BaRhBi in No. 62, (1 0 1) slab, slab: large
functional: BEEF-vdW, on RPBE's structures
adsorption energy ΔE_C calculated with the BEEF-vdW functional: 3.13 eV
BEEF-vdW adsorption energy of CH$_3$: 0.55 eV
ΔΔE_ads(C − CH$_3$) from DFT with BEEF-vdW: 2.58 eV